amorphous phase of InGaZnO₄ (3 K/ps quench), Ga atom (neighbours O at 1.81, 1.83, 1.86 and 1.89 Å; nearest metal Zn at 2.68 Å; 3.72 Å from the defect) at an O vacancy (charge +1; the missing O was bonded to 2 Ga and 1 Zn; nearest metals Ga at 1.8 Å, Zn at 2.0 Å, Ga at 2.6 Å, Ga at 3.0 Å and Zn at 3.5 Å)
functional: r²SCAN
remark: not checked against measurements; a learned potential made the glass; this method's Ga and In couplings were 30 to 70% too small in two measured radicals; the isotropic part lacks core polarization; this form is never the stable one in HSE06
isotropic ⁶⁹Ga hyperfine interaction A_iso: 65.8 MHz
smallest-magnitude principal value of the ⁶⁹Ga hyperfine tensor: 63.6 MHz
⁶⁹Ga hyperfine coupling Ayy (intermediate-magnitude principal value): 64.3 MHz
⁶⁹Ga hyperfine principal value (largest in magnitude): 69.4 MHz